With DFT-r2SCAN, we obtain for Mg at the fcc Cu Σ13 (431)[-111] symmetric tilt boundary (replacing Cu at the most compressed boundary site, coverage of one solute atom per 0.98 nm²) (remark: this method missed its lab check) a segregation energy from a substitutional site in bulk Cu (negative if bound) of 0.05 eV. With PBEsol + Landauer transport, we obtain for Zn at the Σ3(110) twist GB in bcc Mo (replacing Mo, 4.75 solute atoms per nm²) (remark: the same calculation in r2SCAN missed its lab check on pure metals' clean boundaries; may not be converged) a specific resistance added to the clean boundary's of 0.279 fΩ m², a specific resistance of 1.02 fΩ m², a mean electron reflection probability of 55.0 % and a Landauer conductance per area of 0.5390 ×10¹⁵ S/m². With DFT-r2SCAN, we obtain for an O atom (bonded to 2 In and 1 Zn; to 3 In and 1 Zn without the defect; 3.00 Å from the defect) at interstitial H (charge +1; as a hydroxyl; nearest metals In at 2.6 Å, In at 2.6 Å, Zn at 2.7 Å, In at 2.8 Å and In at 3.3 Å) in amorphous indium gallium zinc oxide with an atomic ratio of In:Ga:Zn = 10:1:1 (remark: such values missed their lab check; a learned potential made the glass) a quadrupole coupling C_Q of ¹⁷O of 4.50 MHz and a field-gradient asymmetry η of 0.30. With RPBE on r2SCAN geometries, we obtain for Hf substituting for Ti in cubic titanium monocarbide (TiC) (space group Fm-3m, #225) (remark: not checked against measurements) a solution energy (against bulk Hf and bulk Ti) of 0.26 eV. Calculations on a N interstitial defect in c-indium(III) oxide (total magnetic moment 0 μB for q = +3 and 1 μB for q = +2) with HISS (remark: such values missed their lab check) yield a vertical emission energy if radiative (electron capture at charge +3) of 0.56 eV. With ωB97M-V/C-PCM//B3LYP-D4, we obtain for the aqueous cleavage of the Si-Cl bond of Si(SiH3)3-Cl (a cluster model of silicon after a halogen's etch) by acid hydrolysis with H3O⁺ (4 further explicit waters, etchant at 1 mol/L, associative path) (remark: this method missed its lab check; in ωB97M-V/SMD it lies below a neighboring minimum, so is no barrier from that side; probably too high, as the hydronium must stay beside the bond) a Gibbs energy of the first transition state relative to the separated reactants (Si-O forms, 25 °C) of 48.1 kJ/mol. With r2SCAN+rVV10, we obtain for the PtSSe-over-ZrS$_2$ heterostructure (S-Pt-Se upward) with a top-layer displacement of 7/12 along the long cell diagonal relative to AbC CaB stacking (upper-case anion and lower-case cation sites, lettered from below, strained to a common lattice, AbC AbC located at 1/3) (remark: not checked against measurements) an energy relative to AbC AbC stacking of 29.57 meV per unit cell, an interlayer spacing between the facing atomic planes of 3.094 Å and an electrostatic potential step (vacuum above minus below) of 718.8 mV. With r2SCAN-D4/SMD//B3LYP-D4 with no outer waters, we obtain for the ligand-exchange equilibrium [Zr(OH)$_4$(H$_2$O)$_2$] + C$_3$H$_7$NO$_2$ ⇌ [Zr(C$_3$H$_7$NO$_2$)(OH)$_4$(H$_2$O)] + H$_2$O in water (ligand, in any protonation state: β-alaninate) (remark: not checked against measurements, and ωB97M-V/SMD's mean absolute error on binding constants is 9.3 log units) a log10 of the equilibrium constant at 25 °C of 3.5. With DD-PBE0 on HSE06 geometries, we obtain for C substituting for O adjacent to Nb substituting for Hf in m-hafnia (charge -2, spin 1/2, on the O site with 4 Hf at a mean 2.20 Å, about C1 symmetry, nucleus: Nb with 1 C at 1.99 Å and 6 O at 2.10 to 2.36 Å, part of the defect and with the most spin) a net spin on the atom (in its Voronoi cell) of 0.744 electrons. With DFT-HSE06, we obtain for Br substituting for S in zinc-blende ZnS (chemical potentials referenced to the elemental phases) (remark: not checked against measurements) a formation energy with Fermi level in mid gap of 0.62 eV, a most stable charge with Fermi level in mid gap of 1 e and a formation energy with Fermi level at valence band top (charge +1) of -1.07 eV. Calculations on Si substituting for Hf adjacent to Ta substituting for Hf in HZO (HfZrO$_4$) (space group Pc, #7) (polar orthorhombic phase, alternating Hf/Zr (001) layers, charge state 0, S = 1/2, approximately C1 symmetry) with DD-PBE0 on HSE06 geometries (remark: this charge is never the stable one) yield a net spin on all the Hf atoms of 0.02 electrons, a net spin on all the O atoms of 0.23 electrons, a net spin on all the Si atoms of 0.00 electrons, a net spin on all the Ta atoms of 0.66 electrons and a net spin on all the Zr atoms of 0.09 electrons. With BEEF-vdW on rev-vdW-DF2 geometries, we obtain for an ordered monolayer of the alcohol C12H26O (R-OH → RO* + ½ H2, R = dodecyl) on bare Au(111) (remark: this kind of calculation missed its lab check; without the herringbone reconstruction) a packing density with the lowest energy per molecule (out of 3.92, 4.58 and 5.49) of 4.58 molecules/nm².